First-principles data

| formula | symmetry | case | lab value | theory | remark | result |
|---|---|---|---|---|---|---|
| ReSSe | R3m | at the lattice parameters of WSSe | - | PBE+D3(BJ) | - | N(E) within ~0.2 eV of E<sub>F</sub> 0.940 states/eV per atom; ⟨v<sub>F</sub>⟩ 2.475 10⁵ m/s |
| rutile SnO2 | P42/mnm | -3% uniaxial strain along [001] | unstrained SnO2 (rutile, P42/mnm): highest zone-centre phonon 782 cm⁻¹ (single crystal, B2g, Raman active) | rigid-ion Morse (force field) | without LO-TO splitting | highest Γ-point phonon frequency 865 1/cm |
| Al<sub>3</sub>B<sub>3</sub>N<sub>4</sub>P<sub>2</sub> | P3m1 | - | - | rev-vdW-DF2 | - | calculated band gap E<sub>g</sub> 0.00 eV |
| Cd2ZnTe3 | Cm | -1% uniaxial strain along [001] | - | mBJ | - | calculated lowest direct bandgap 1.734 eV |